When the initial uptake of HfCl4 after the inhibitor 1,3-diisopropylimidazol-2-ylidene (100 Pa; a layer with a one-molecule gap in each cell wherever it stays, which leaves SiO2 with none) on clean tungsten (110) versus OH-terminated amorphous SiO2 (4.1 OH/nm²) (precursor at 10 Pa) is calculated with transition-state theory on optB88-vdW//r²SCAN+rVV10 (no better than guessing on published processes) (remark: r2SCAN+rVV10 missed its lab check on sticking probabilities; first steps on ideal surfaces, not a film's selectivity; one patch of a glass that a learned potential made; the slab has a lower form; this approach missed its lab check on selectivity; uptake on SiO2 may be too high; uptake on W(110) may be too high), the lg of the substrate-to-substrate uptake rate ratio, W(110) divided by SiO2, T = 150 °C is 0.0, the lg of the substrate-to-substrate uptake rate ratio, W(110) divided by SiO2, T = 250 °C is 0.0 and the lg of the substrate-to-substrate uptake rate ratio, W(110) divided by SiO2, T = 350 °C is 0.1.